First-principles data

α-ZnCl<sub>2</sub>
functional: DFT (PBEsol)
computed VBM–CBM gap: 4.06 eV